Computed values

antifluorite Mg2Si; DFT-PBE; ω_TO(Γ): 272 cm-1; vs expt.: zone-centre TO phonon = 267 cm⁻¹ (fluorite, infrared-active F1u mode)
rock-salt RbCl; LAK; ω_TO(Γ): 132 cm-1; vs expt.: zone-centre TO phonon = 119 cm⁻¹ (far-infrared spectroscopy)
zinc-blende HgSe; SCAN; ω_TO(Γ): 109 cm-1; vs expt.: zone-centre TO phonon = 121 cm⁻¹ (cubic)
rock-salt NaBr; r²SCAN-L; ω_TO(Γ): 140 cm-1; vs expt.: zone-centre TO phonon = 133 cm⁻¹ (300 K, absorption spectra)